Computed values

At the r2SCAN + Kubo-Greenwood on PBEsol geometries level, randomly distributed Sn_Ru substitutional defects in Ru in P6<sub>3</sub>/mmc (concentration of 6.2 per 100 host sites, no thermal vibrations, isotropic average) shows a residual resistivity of 53.2 μΩ cm and a residual resistivity per defect concentration of 8.5 μΩ cm per % of sites. According to HISS, the chlorine-on-oxygen substitutional defect in amorphous indium-gallium-zinc oxide (In:Ga:Zn molar ratio of 3:1:1) (oxygen position formerly bound to one zinc (2.07 Å) and three indium atoms (2.12, 2.16, 2.22 Å)) (remark: a learned potential made the glass; not checked against measurements; one site in one model) has a Fermi level, counted upwards from the conduction band minimum, at which the ion takes two electrons and parts into a neutral O vacancy and a distant ion (charge +1) of 0.22 eV. According to HSE06-D3(BJ)//r2SCAN+rVV10, the etch step (*Ge)GeBr3 + Cl2(g) → *GeCl + GeBr3Cl(g) (Cl2 breaking the last Ge-Ge back bond; once the site has reacted with 2 Br2) on (100) germanium with a 2×1 dimer reconstruction and every dimer atom singly Br-terminated (1.28 nm² surface cell) (remark: includes the strain of a crowded layer; its k-points omit Γ, so the gap may be too wide; may include the relief of strain in an etched pit) has a calculated gap of the thin slab with its surface states (after the step, with any gaseous product gone) of 1.74 eV, a highest occupied level of the slab (after the step, with any gaseous product gone, relative to vacuum) of -6.38 eV and a lowest unoccupied level of the slab (after the step, with any gaseous product gone, relative to vacuum) of -4.64 eV. According to RPBE, S diffusion along the coincidence interface of Rh(111) with TiN(001) (periodic interface cell with 16:11 surface cells, 4.3° between the lattices, TiN strain 2.4% × -0.8%) (remark: the same calculation in r2SCAN missed its lab check; an idealized interface) has a segregation energy from its most stable site in bulk Rh (negative if bound) of -1.11 eV. At the LAK on r2SCAN geometries level, a Ga atom (bonded to 4 O; 2.76 Å from the defect) at an O vacancy holding two H (charge +2; as one H on metal and a hydroxyl; the missing O was bonded to 3 Ga; nearest metals Ga at 1.5 Å, Zn at 2.9 Å, Ga at 3.0 Å, Ga at 3.0 Å and Ga at 3.0 Å) in amorphous indium gallium zinc oxide with an atomic ratio of In:Ga:Zn = 1:4:1 (remark: such values missed their lab check; a learned potential made the glass; includes a lasting rearrangement of the glass) shows a quadrupole coupling C_Q of ⁷¹Ga of 26.4 MHz. At the RPBE//rev-vdW-DF2 level, NH<sub>2</sub> adsorbed on RuAl(110) exposing both Al and Ru atoms (remark: the same calculation in rev-vdW-DF2 missed its lab check) shows a formation energy (against NH3(g) and H2(g)) of -0.15 eV. At the r2SCAN level, an O atom (bonded to 1 In, 2 Ga and 1 Zn; to 2 Ga and 1 Zn without the defect; 2.00 Å from the defect) at an O vacancy with one H 3.3 Å away (charge -1; as H on metal; the missing O was bonded to 2 Ga and 1 Zn; the metals nearest to the vacant site are In at 1.5 Å, Ga at 1.8 Å, Zn at 2.1 Å, In at 3.2 Å and Ga at 3.3 Å) in amorphous In-Ga-Zn oxide (In:Ga:Zn = 1:2:1) (remark: such values missed their lab check; a learned potential made the glass; metals trap two of the electrons, and in HSE06 such forms are almost never as stable as charge +1) shows a quadrupole coupling C_Q of ¹⁷O of 3.43 MHz and a field-gradient asymmetry η of 0.62. At the HSE06 level, a defect pair of Ti substituting for Hf and In substituting for Hf (TiHf–InHf) in monoclinic HfO<sub>2</sub> in P2<sub>1</sub>/c (charge 0, spin 1/2, about C1 symmetry, nucleus: O with 1 Ti at 1.89 Å and 2 Hf at 2.15 to 2.19 Å, 2.59 Å from the atom with the most spin) (remark: a lower, rearranged state exists) shows a net p spin on the atom (in its PAW sphere) of 0.068 electrons. According to RPBE//r2SCAN+rVV10, the reaction O-H* + GeH4 → O-GeH3* + H2 (first ligand exchange) on (0001) surface of α-Al<sub>2</sub>O<sub>3</sub>, hydroxylated with 15.3 bridging OH per nm² (1.37 nm² supercell) (remark: r2SCAN+rVV10 missed its lab check on barriers) has an activation barrier (from the adsorbed state) of 2.39 eV, a transition-state energy (relative to the separated reactants) of 2.51 eV, a reverse barrier (from the adsorbed products) of 1.86 eV and an overall barrier (largest rise from any state to a later one, desorption included) of 2.51 eV. According to G0W0@ωB97X-D3(BJ)//ωB97X-D3(BJ), gaseous AsBr2 (name: arsenic dibromide) (remark: not checked against measurements) has a binding energy of occupied level 7 (counted from the highest, with levels of like energy grouped) of 13.4 eV, a binding energy of occupied level 8 (counted from the highest, with levels of like energy grouped) of 18.5 eV, a binding energy of occupied level 9 (counted from the highest, with levels of like energy grouped) of 19.4 eV, a binding energy of occupied level 10 (counted from the highest, with levels of like energy grouped) of 24.3 eV and a binding energy of occupied level 11 (counted from the highest, with levels of like energy grouped) of 25.2 eV. At the HISS level, an O vacancy near the interface of amorphous HfO<sub>2</sub> on single-layer MoS<sub>2</sub> (a-HfO<sub>2</sub> side, 3.0 Å from interface 2, site with 4 Hf nearest neighbors) (remark: one site in one model; a nearby site is lower; a lower state of another sort isn't counted; a lower structure may be missing; the same calculation in HSE06 missed its lab check) shows an effective correlation energy U (charge +1) of 0.18 eV. According to DD-r2SCAN, a defect pair of Sn substituting for Si and S substituting for O (SnSi–SO) in α-quartz SiO<sub>2</sub> (M<sub>tot</sub> = 0 μ_B at q = 0, M<sub>tot</sub> = 1 μ_B at q = -1) has a mass-weighted displacement ΔQ between the charge states (0/-1) of 6.60 amu^½ Å and a largest displacement of an atom between the charge states (0/-1) of 0.80 Å. At the r2SCAN ΔSCF on r2SCAN+rVV10 geometries level, a C atom (bonded to 3 H and C) of intact adsorbed acetic acid on clean bixbyite In<sub>2</sub>O<sub>3</sub>(111) surface (coverage 0.56 × 10¹⁴ cm⁻²) (remark: at best metastable, as a reacted form is lower) shows a core-level C 1s binding energy (from the vacuum level of the adsorbate-free surface, calibrated to one measured line) of 289.14 eV. At the LAK on r2SCAN geometries level, an O atom (bonded to 1 In, 1 Ga and 1 Zn at 1.92 to 2.14 Å) in amorphous indium gallium zinc oxide with an atomic ratio of In:Ga:Zn = 2:1:1 (sample 8, generated by quenching, no defect introduced) (remark: such values missed their lab check; a learned potential made the glass) shows a quadrupole coupling C_Q of ¹⁷O of 5.21 MHz. At the optB86b-vdW on r2SCAN geometries level, Os substituting for Al (OsAl) in Al<sub>3</sub>Sc in Pm-3m (Δμ<sub>i</sub> ≤ 0 and vacancy E<sub>f</sub> ≥ 0 as the only bounds on the rich limits, no limits from other compounds) (remark: not checked against measurements) shows a solution energy (Al-rich, Os from bulk Os) of -0.05 eV and a solution energy (Sc-rich, Os from bulk Os) of -0.69 eV. At the rev-vdW-DF2//r2SCAN+rVV10 level, the etch step (*N)2(*NH)Si(OH) + HF(g) + NH3(g) → (*N)(*NH)SiF(OH) + *NH + NH3(g) (HF breaking the Si-N back bond (to *N), with NH3 as the proton's relay) on (0001)-oriented β-Si<sub>3</sub>N<sub>4</sub> covered by OH and NH species at respective areal densities of 6.0 and 6.0 per nm² (1.50 nm² surface cell) (remark: not checked against measurements; a proton is already shared or passed in the adsorbed state; the surface is metastable, as it has a lower form) shows a co-adsorption energy of both molecules before reaction (negative if bound) of -1.50 eV.